Calculated properties

the junction between In0.3125Ga0.6875P and In0.0625Al0.9375As0.5P0.5, coherently strained to (001)-oriented In0.0625Al0.9375As0.5P0.5 was studied in HSE06 + SOC, where its electron barrier from the first layer into the second layer equals -0.329 eV, its hole barrier from the first layer into the second layer equals 0.269 eV, its calculated Eg(first layer) equals 2.11 eV and its calculated Eg(second layer) equals 2.05 eV.
F-43m ZrCoBi(110) on P42/mnm MgF2(110) was studied in r²SCAN+rVV10 with HSE06 band edges, where its hole barrier from the film into the substrate equals 6.82 eV and its electron barrier from the substrate into the film equals -1.52 eV.
monolayer ZrSe2 on Pb(111) was studied in r²SCAN+rVV10, where its energy per unit area to separate the interface into unrelaxed slabs equals 0.535 J/m^2, its interfacial separation d_int equals 3.12 angstrom, its contact work function equals 3.86 eV and its change in E_vac after adding the 2D layer equals 1.22 eV.
Within r²SCAN+rVV10, trigonal ZrTe2(0001) on a tetragonal InGaP2(001) [zincblende (100)] substrate, lattice match 2 is found to have a shortest distance across the interface of 2.96 angstrom and an interface dipole potential of -0.220 eV.
Within dielectric-dependent PBE0, the a-Al0.5P0.5O1.45N0.36/GaN insulator-semiconductor interface (remark: a learned potential made the glass) is found to have a calculated gate dielectric bandgap of 7.38 eV.
Within r²SCAN+rVV10 with HSE06 band edges, the cubic YMg(110)/cubic ScPdSb(100) interface, lattice match 3 (remark: this method failed a lab check: a barrier's change between two metals on one substrate) is found to have an n-SBH of 0.427 eV and a p-SBH of -0.0268 eV.
Within r²SCAN+rVV10, cubic YbHg(100) on a tetragonal NiSi3P4(100) substrate is found to have a shortest distance across the interface of 2.80 angstrom.
Within r²SCAN+rVV10, a stack of two Pd3Pb2Te2 monolayers (remark: this method failed a lab check: normal stiffness) is found to have an interlayer normal stiffness of 79.7 GPa/nm.
Within r²SCAN with HSE06 band edges, the Rh/SiGe(110) contact is found to have an n-SBH of 0.716 eV and a p-SBH of 0.319 eV.
Within r²SCAN+rVV10 with HSE06 band edges, the tetragonal Ga2AsP(100) [zincblende (110)]/rhombohedral KErS2(10-14) heterojunction (remark: 4f levels left out) is found to have a hole barrier from the film into the substrate of 1.22 eV and an electron barrier from the substrate into the film of -0.221 eV.
Within r²SCAN+rVV10, Cu(111) deposited on V-terminated V2AlC(0001) is found to have a work of separation of 4.27 J/m^2, a min(W_sep, 2γ_metal) of 3.71 J/m^2, a Young's contact angle of 0 degrees and an equilibrium interface separation deq of 2.18 angstrom.
bcc Na(110) on a bcc Mo(110) substrate, lattice match 2 was studied in r²SCAN+rVV10, where its work of separation equals 1.38 J/m^2, its shortest distance across the interface equals 2.99 angstrom and its contact potential difference (CPD) equals -1.77 eV.
the junction between K0.5Na0.5TaO3 and Ba0.5Pb0.5TiO3, coherently strained to (001)-oriented LSAT was studied in a dielectric-dependent hybrid + SOC (remark: this method failed a lab check: barrier for electrons), where its electron barrier from the first layer into the second layer equals -0.275 eV.
WC-type ZrTe(10-11) on an InSe(0001) (P63/mmc) substrate, lattice match 2 was studied in r²SCAN+rVV10, where its shortest distance across the interface equals 2.67 angstrom and its interface dipole potential equals -1.69 eV.
Within r²SCAN+rVV10 with HSE06 band edges, P-4m2 InGaAs2(100) [zincblende (110)] on F-43m GaAs(110) is found to have a hole barrier from the film into the substrate of 0.139 eV and an electron barrier from the substrate into the film of -0.607 eV.
Nb3Ti on amorphous HfSiO4 was studied in r2SCAN meta-GGA (remark: a learned potential made the glass; this method failed a lab check: effective work function on HfO₂), where its effective work function (EWF) equals 3.98 eV.
the orthorhombic Ru5Si3(010)/tetragonal Cu2HgGeS4(110) interface was studied in r²SCAN+rVV10 with HSE06 band edges (remark: this method failed a lab check: a barrier's change between two metals on one substrate), where its n-SBH equals 0.384 eV and its p-SBH equals 0.700 eV.
Within r²SCAN+rVV10, tetragonal TiAl3(112) on an orthorhombic Ge2ON2(110) substrate (remark: this method failed a lab check: work of separation) is found to have a work of separation of 2.40 J/m^2.
Im-3m Ta(100) on I4/mmm Ba2ZrS4(001) was studied in r²SCAN+rVV10 with HSE06 band edges (remark: this method failed a lab check: a barrier's change between two metals on one substrate), where its n-SBH equals -1.09 eV and its p-SBH equals 2.46 eV.
Within r2SCAN meta-GGA, the a-P0.5Y0.5O1.45N0.36/4H-SiC insulator-semiconductor interface (remark: a learned potential made the glass) is found to have a gate dielectric density of 3.73 g/cm³ and an insulator ε∞ of 3.14.
Within r²SCAN+rVV10, trigonal Ta2C(10-10) on a perovskite LaLuO3(111) substrate is found to have a shortest distance across the interface of 1.95 angstrom and an interface dipole potential of 2.13 eV.
Within r²SCAN+rVV10, tetragonal Mo2B(101) on a fcc Cu(111) substrate, lattice match 4 is found to have a work of separation of 3.72 J/m^2, a shortest distance across the interface of 2.15 angstrom and a contact potential difference (CPD) of -0.828 eV.
Cr3Si on Ge(001) was studied in r²SCAN with HSE06 band edges, where its n-SBH equals 0.493 eV and its p-SBH equals 0.159 eV.
Within r²SCAN+rVV10, Fm-3m TaN(100) on Pm-3m RuAl(110) is found to have a work of separation of 3.94 J/m^2, a shortest distance across the interface of 2.18 angstrom and a contact potential difference (CPD) of -1.77 eV.
Within r²SCAN+rVV10, B2 HoMg(110) on a cubic Pd16S7(110) substrate is found to have a work of separation of 3.80 J/m^2, a shortest distance across the interface of 2.47 angstrom and a contact potential difference (CPD) of -1.51 eV.
Within r²SCAN+rVV10, rhombohedral GaBO3(10-14) on a cubic CaO(100) substrate is found to have a work of separation of 0.942 J/m^2, a shortest distance across the interface of 1.52 angstrom and an interface dipole potential of 1.23 eV.
P42/nmc ZrO2(100) on P-31m CaSb2O6(10-12), fit 2 was studied in r²SCAN+rVV10 with HSE06 band edges, where its hole barrier from the film into the substrate equals 0.506 eV and its electron barrier from the substrate into the film equals 1.39 eV.
Within r²SCAN+rVV10 with HSE06 band edges, the fcc Al(110)/cubic Ca3BiN(110) interface (remark: this method failed a lab check: a barrier's change between two metals on one substrate) is found to have an n-SBH of 0.266 eV.
Within r²SCAN+rVV10, orthorhombic BaAg2(011) on an orthorhombic CaAg(111) substrate is found to have a work of separation of 1.09 J/m^2, a shortest distance across the interface of 2.77 angstrom and a contact potential difference (CPD) of -0.877 eV.
Within a dielectric-dependent hybrid + SOC, the junction between β-Al1.5In0.25Ga0.25O3 and β-AlGaO3, coherently strained to (010)-oriented β-Ga2O3 is found to have an electron barrier from the first layer into the second layer of 0.137 eV, a calculated Eg(first layer) of 6.18 eV and a calculated Eg(second layer) of 6.12 eV.
hexagonal Mo2GaC(0001) on a tetragonal MgF2(101) substrate, lattice match 4 was studied in r²SCAN+rVV10 (remark: this method failed a lab check: work of separation), where its work of separation equals 1.14 J/m^2.
Within r²SCAN+rVV10, Pm-3n Nb3Sn(110) on P-62m NaO(10-10) is found to have a shortest distance across the interface of 1.94 angstrom and an interface dipole potential of 2.61 eV.